DFT results

According to RPBE//rev-vdW-DF2, the reaction Ru(C6H6)(chd)* + O* → Ru(cyclo[CH2CHCHCHCHCH])(C6H6)* + OH* on Ru(0001) (chd: 1,3-cyclohexadiene) (remark: this method puts whole depositions too far uphill) has a reaction energy relative to isolated adsorbed species, without coadsorbate interactions of -0.32 eV. At the a mean-field microkinetic model on rev-vdW-DF2 (worse than guessing on published processes) level, Co thermal ALD on Co(0001) with Co(CO)₃(NO) as the precursor and HCOOH as the co-reactant (doses: 10 Pa for 2 s then 100 Pa for 10 s, with 5 s purges) (remark: this model missed its lab check; may miss an oxide, with no Hubbard U; the model has no sink for the precursor's carbon, so any that stays limits growth; self-limited growth, with solid CoN (which is unstable to its elements at 300 °C, and so stands for an impure film) favoured) shows a net growth per cycle of cobalt at a deposition temperature of 200 °C of 0.41 atoms/nm². At the PBEsol (partly with r²SCAN force constants) + T-matrix and Boltzmann transport level, a B-on-Zn substitution in indium gallium zinc oxide [R3m, No. 160] (modeled as ordered, net charge +1 per defect, ignoring phonon scattering by free carriers, mean over all directions) (remark: the same calculation in r2SCAN missed its lab check on dopants that give free carriers; the defect's scattering is probably a little low; the real, disordered material conducts heat much less well) shows a defect concentration for a 10% reduction in lattice thermal conductivity at 300 K of 3.7e+19 cm⁻³ and a defect concentration for a 50% reduction in lattice thermal conductivity at 300 K of 8.9e+20 cm⁻³. At the r²SCAN+rVV10 level, antipolar orthorhombic (Pbca) ZrO₂ doped with 9.38 cat.% Ca, charge-compensated by oxygen vacancies on 4.69% of the O sites (zero pressure, one Zr₂₉Ca₃O₆₁ SQS) shows an average Bader charge of Ca of 1.59 e, an average Bader charge of Zr of 2.68 e and an average Bader charge of O of -1.35 e. According to optB88-vdW//r²SCAN+rVV10, the reaction [C2H3O2]* + WF6 → F* + [C2H3O2]WF5 at a full inhibitor layer of acetic acid (bound by AcOH + OH* → C2H3O2* + H2O; 3.4 per nm²) on a-SiO₂ slab with 4.1 surface OH per nm² (cell footprint 1.45 nm²) (remark: not checked against measurements; an unconfirmed saddle; one patch of a glass that a learned potential made; the slab has a lower form) has a transition-state energy relative to the separated reactants of 0.93 eV and an activation barrier from the adsorbed state of 1.44 eV. According to B2GP-PLYP-D3(BJ)//ωB97X-D3(BJ), the gas-phase dissociative electron attachment e⁻ + ScHEt2 → ScHEt⁻ + C2H5 (remark: not checked against measurements) has a thermochemical threshold at 0 K of 2.27 eV. According to DLPNO-CCSD(T)/CBS//B3LYP-D4 plus ωB97M-V/SMD solvation, Si–Ge bond cleavage in SiH₃-GeH₃ (a cluster model of SiGe) by F⁻ in aqueous solution (with 3 extra explicit water molecules and 1 M etchant, via an associative route) (remark: this method missed its lab check; the change with temperature is unreliable; ωB97M-V's barriers for Ge and SiGe are far above those from measured etch rates) has a log10 of the pseudo-first-order Eyring rate constant per bond in s⁻¹ at 80 °C and 1 mol/L etchant of -0.2. According to rev-vdW-DF2 on r²SCAN+rVV10 geometries, the reaction Si-C + NH3 → Si-NH2 + H-C of one molecule with one Si-C bond in amorphous silicon oxycarbide with 9% C and no H (modelled as Si42C10O64) (at one 1.89 Å bond picked as typical, with the attacked Si bonded to 3 O and 1 C, and the leaving C to 4 Si at angles of 107°, 114° and 117° to the bond) (remark: not checked against measurements; the glass is a bond-switching model; other bonds change too) has an energy of the pre-reaction complex relative to the gas-phase molecule and the bare glass of 0.09 eV.